cesium nickel platinum germanide (CsNiPtGe2) in C2
functional: r2SCAN meta-GGA
theoretical density: 6.87 g/cc
cohesive energy: 4.05 eV per atom
total density of states (TDOS) at EF: 0.766 per eV per atom

hafnium tantalum arsenide (Hf13TaAs14) in P6_3
functional: r2SCAN meta-GGA
theoretical density: 10.73 g/cc
energy relative to the most stable decomposition products: 27 meV atom⁻¹
cohesive energy: 5.76 eV per atom
total density of states (TDOS) at EF: 0.31 per eV per atom

Ba2ZnSF4 in Amm2
functional: r2SCAN meta-GGA
theoretical density: 5.17 g/cc
energy relative to the most stable decomposition products: 121 meV atom⁻¹
cohesive energy: 4.76 eV per atom

lanthanum magnesium nickel nitride (La47MgNi15N) in Cm
functional: r2SCAN meta-GGA
theoretical density: 6.39 g/cc
energy relative to the most stable decomposition products: 26 meV atom⁻¹
cohesive energy: 4.27 eV per atom
total density of states (TDOS) at EF: 1.01 per eV per atom

BiSc3(BO3)4 in R32
functional: r2SCAN meta-GGA
theoretical density: 4.37 g/cc
energy relative to the most stable decomposition products: 0 meV atom⁻¹
cohesive energy: 6.61 eV per atom

TlYTeSe in P6_3mc
functional: r2SCAN+rVV10
theoretical density: 6.61 g/cc
energy relative to the most stable decomposition products: 15 meV atom⁻¹
cohesive energy: 4.37 eV per atom

strontium tin oxide (Sr3Sn2O7) in Cmc2_1
functional: r2SCAN meta-GGA
theoretical density: 5.96 g/cc
energy relative to the most stable decomposition products: 0 meV atom⁻¹
cohesive energy: 5.23 eV per atom

zinc beryllium sulfide (ZnBeS2) in I-42d
functional: r2SCAN meta-GGA
theoretical density: 3.42 g/cc
energy relative to the most stable decomposition products: 13 meV atom⁻¹
cohesive energy: 3.88 eV per atom